Simulation summary

In5P2As2Sb (Cm), (010) surface, 6.5 Å film; hybrid DFT (HSE06); computed band gap 1.02 eV
HfZr5NbN7 (R3m), neutral Zr vacancy (site 5 of 5), 42-atom cell, from the pure elements; DFT-PBEsol (remark: doubtful); defect formation energy 3.45 eV
BaSrZn2 (R3m); optPBE-vdW; density of states within about 0.4 eV of the Fermi level 0.999 states/eV per atom
YCr$_{6}$Ge$_{6}$ (P6/mmm), (10-11) slab, 11.6 Å thin film; DFT-PBEsol; surface energy 1.95 J/m²
Rb$_{2}$VF$_{2}$Br$_{4}$ (I4/mmm); hybrid DFT (HSE06); largest spin moment on one atom 1.006 μB
ZrTi2Nb6 (C2/m), (010) surface, 9.2 Å film; DFT (r2SCAN); work function 4.40 eV
Sc$_{8}$Ag$_{4}$LiMg$_{2}$Cu (Imm2); SOGGA11 (remark: doubtful: it includes the strain energy of another functional's geometry); energy of mixing from Sc4Ag2MgCu and Sc4Ag2LiMg in the Amm2 structure 1.364 meV/atom
InGa$_{7}$P$_{8}$ (Amm2), neutral $\mathrm{V_{P}}$ (site 3 of 4), simulation box of 32 atoms; DFT (r2SCAN); mean outward shift of the defect site's first shell of neighbours -0.100 Å; largest shift of a host atom 0.525 Å
BaYZn$_{2}$Ge$_{2}$ (P-3m1), (11-20) slab, 8.5 Å thin film; DFT (r2SCAN); surface energy 0.97 J/m²
GdFe5 (P6/mmm), neutral Fe vacancy (8-fold site), 36-atom cell; DFT (r2SCAN); density of states within about 0.4 eV of the Fermi level 0.758 states/eV per atom; spin polarisation near the Fermi level -54.20 %; net spin moment of the cell 24.28 μB; largest spin moment on one atom 7.114 μB
Ba$_{2}$TiSnO$_{6}$ (Fm-3m), $\mathrm{Pb_{Ba}}$, site fraction 1/8; hybrid DFT (HSE06); substitution energy 4.54 eV
HfZrTiN$_{3}$ (P-6m2), $\mathrm{Sn_{Hf}}$ (site 1 of 2), site fraction 1/8; hybrid DFT (HSE06); density of states within about 0.4 eV of the Fermi level 0.226 states/eV per atom